PBE+D3(BJ) gives a nanosheet of InGaSSe (two layers, parallel, Se over a hollow) an EA of 4.66 eV.

LDA predicts that a nanosheet of WSe$_{2}$ (two layers, parallel, Se over a hollow) (remark: doubtful) has an EA of 3.86 eV.

PBE gives a nanosheet of GeSb$_{2}$Te$_{4}$ (remark: doubtful) an EA of 3.90 eV.

PBEsol+D3 predicts that a nanosheet of SnS$_{2}$ (two layers, turned 180°, S over Sn) has an EA of 5.42 eV.

PBE gives a nanosheet of PtSSe (remark: doubtful) an EA of 3.98 eV.

LDA gives a nanosheet of Bi$_{2}$Se$_{2}$Te (two layers, parallel, Se over Bi) an EA of 5.02 eV.

LDA+U predicts that a sheet of CoO2 (two layers, turned 180°, O over O) has an EA of 7.69 eV.

PBE+D3(BJ) gives a nanosheet of SbNbC$_{2}$ (two layers, turned 180°, Sb over C) (remark: doubtful) an EA of 5.34 eV.

r2SCAN+D3(BJ) predicts that a nanosheet of InGaTe$_{2}$ (two layers, turned 180°, Te over In) (remark: doubtful) has an EA of 4.17 eV.

r2SCAN predicts that a sheet of MoSeTe (two layers, turned 180°, Te over Mo) (remark: doubtful) has an EA of 4.89 eV.

HSE06@PBE predicts that a nanosheet of InSe (two layers, turned 180°, Se over a hollow) has an EA of 4.40 eV.

HSE06@PBE predicts that a nanosheet of HfS$_{2}$ has an EA of 4.76 eV.

PBE+D3(BJ) predicts that a sheet of GaSe (two layers, parallel, Se over Ga) has an EA of 3.97 eV.

PBEsol+D3(BJ)+SOC gives a nanosheet of SnSSe (two layers, turned 180°, Se over Sn) (remark: doubtful) an EA of 5.69 eV.

r2SCAN gives a sheet of SnSe2 (two layers, parallel, Se over Se) an EA of 5.30 eV.

LDA predicts that a nanosheet of InTe has an EA of 4.00 eV.